DFT results

Within rev-vdW-DF2//r2SCAN+rVV10, the reaction O-SiMe3* + WF6 → O-WF5* + SiMe3F (inhibitor's displacement; following O-H* + SiMe3(NMe2) → O-SiMe3* + HNMe2; the grafted Si is bonded to one O of the surface) on hydroxyl-covered α-Al$_2$O$_3$(0001) surface bearing 15.3 bridging OH groups nm⁻² (1.37 nm² cell) (remark: not checked against measurements; other bonds change too) is found to have a reaction energy from separated reactants to separated products of -1.01 eV. the reaction Mo(CH2CHCH2)Cp(CO)2* + H* → Mo(CH2CHCH2)(CO)2* + CpH* on Mo(111) was studied in RPBE//rev-vdW-DF2 (remark: this method puts whole depositions too far uphill), where its reaction energy with each species adsorbed separately equals -0.35 eV. Within RPBE//r2SCAN+rVV10, the reaction AsHC(CH3)3* → AsH* + H* + CH2C(CH3)2(g) (β-hydride elimination; the group's β H atom goes to a surface Ga atom that is two bonds from its site) at a threefold atom at the trench's edge and the dimer atom that it bears (Ga-AsHC(CH3)3 and As-H) on otherwise clean GaAs(001)-β2(2×4) surface (2.55 nm² cell) (remark: not checked against measurements; the reference surface relaxed to a lower form) is found to have an energy of reaction to the separated products of 1.29 eV, a reaction energy to the adsorbed products, before desorption of 1.44 eV and a desorption energy of the gas-phase product of -0.14 eV. The reaction O-W(NtBu)2(NMe2)* → O-WH(NtBu)2* + MeN=CH2 (β-hydride elimination; following O-H* + W(NtBu)2(NMe2)2 → O-W(NtBu)2(NMe2)* + HNMe2; the grafted W is bonded to one O of the surface) on α-cristobalite SiO2(101) with 4.9 single silanols per nm² (1.63 nm² cell) was studied in HSE06-D3(BJ)//r2SCAN+rVV10 (remark: not checked against measurements), where its ΔE$_{rxn}$ (to separated products) equals 2.25 eV, its reaction energy to the adsorbed products, before desorption equals 1.79 eV and its E$_{des}$ of the gas-phase product equals 0.46 eV.